## Sc$_{6}$In$_{2}$N (111) (Fm-3m, No. 225), film 15.4 angstroms in thickness
PBEsol results
surface energy: 1.36 J/m^2